Simulation summary

thermal ALD of Mo on Mo(111) from MoO2(acac)2, then O3, then H2, doses: 10 Pa for 2 s then 100 Pa for 10 s then 100 Pa for 10 s, with 5 s purges, acac: acetylacetonate | a mean-field microkinetic model on RPBE//rev-vdW-DF2 (worse than guessing on published processes) (remark: this model missed its lab check; the precursor already loosens a ligand as it lands; the model has no sink for the precursor's carbon, so any that stays limits growth; a real surface may go on oxidising; saturation is unsure, as dense layers rebuild the surface; no growth of Mo, with solid Mo4O11 favoured; that may be false, as this functional puts deposition too far uphill; not yet steady) | net areal density of Mo atoms added per cycle at 300 °C: 0.018 atoms/nm²
thermal ALD of MoSi2 on Mo/Si-terminated tetragonal MoSi2(110) from Mo(C6H6)2, then SiH2I2, doses: 10 Pa for 2 s then 100 Pa for 10 s, with 5 s purges | a mean-field microkinetic model on rev-vdW-DF2 (worse than guessing on published processes) (remark: this model missed its lab check; the model has no sink for the precursor's carbon, so any that stays limits growth; no growth of MoSi2; that may be false, as this functional puts deposition too far uphill) | net areal density of Mo atoms added per cycle at 100 °C: 0.00 atoms/nm² | net areal density of Si atoms added per cycle at 100 °C: 0.00 atoms/nm²
thermal ALD of Mo3Si on Si-terminated Mo3Si(110) from MoH2Cp2, then SiH3N(CH3)2, doses: 10 Pa for 2 s then 100 Pa for 10 s, with 5 s purges | a mean-field microkinetic model on RPBE//rev-vdW-DF2 (worse than guessing on published processes) (remark: this model missed its lab check; growth from the precursor alone may be false; the model has no sink for the precursor's carbon, so any that stays limits growth; no growth of Mo3Si, with solid C favoured; that may be false, as this functional puts deposition too far uphill) | net areal density of Mo atoms added per cycle at 200 °C: 0.00 atoms/nm² | net areal density of Si atoms added per cycle at 200 °C: 0.00 atoms/nm² | net areal density of Si atoms added per cycle at 400 °C: 0.0066 atoms/nm²
thermal ALD cycle MoOCl4 → purge → SiH4 → purge for Mo5Si3 on the Si-terminated (110) surface of Mo5Si3, doses: 10 Pa for 2 s then 100 Pa for 10 s, with 5 s purges | a mean-field microkinetic model on r2SCAN+rVV10//rev-vdW-DF2 (worse than guessing on published processes) (remark: this model missed its lab check; saturation is unsure, as dense layers rebuild the surface; no growth of Mo5Si3, with solid SiO2 favoured; that may be false, as this functional puts deposition too far uphill) | net areal density of Mo atoms added per cycle at 100 °C: 0.00 atoms/nm² | net areal density of Si atoms added per cycle at 100 °C: 0.00 atoms/nm² | net areal density of Mo atoms added per cycle at 200 °C: 0.00 atoms/nm² | net areal density of Si atoms added per cycle at 200 °C: 0.00 atoms/nm² | net areal density of Mo atoms added per cycle at 300 °C: 0.00 atoms/nm² | net areal density of Si atoms added per cycle at 300 °C: 0.00 atoms/nm²
thermal ALD of Mo2N on Mo/N-terminated β-Mo2N(001) from MoF6, then NH3, then H2, doses: 10 Pa for 2 s then 100 Pa for 10 s then 100 Pa for 10 s, with 5 s purges | a mean-field microkinetic model on r2SCAN+rVV10//rev-vdW-DF2 (worse than guessing on published processes) (remark: this model missed its lab check; the model lacks some of a nitride's states, so a lack of growth may be false; saturation is unsure, as dense layers rebuild the surface; no growth of Mo2N; that may be false, as this functional puts deposition too far uphill) | net areal density of Mo atoms added per cycle at 400 °C: 0.00 atoms/nm² | net areal density of N atoms added per cycle at 400 °C: 0.00 atoms/nm²